Computed values

Crystal  Space group  Case  Functional  Remark  Result
tetragonal Fe  I4/mmm  +2.4% biaxial strain in the (001) plane  MACE-MPA-0 (machine-learned potential)  doubtful  strain energy 2.326 meV atom⁻¹; average in-plane stress (tensile positive) 1.059 GPa
CoCu  P63/mmc  -  MACE-MPA-0 (machine-learned potential)  -  Voigt–Reuss–Hill shear modulus 70.91 GPa; E$_{VRH}$ 186.8 GPa; C$_{11}$ 307.0 GPa; C$_{12}$ 170.2 GPa; C$_{13}$ 78.19 GPa; C$_{33}$ 281.0 GPa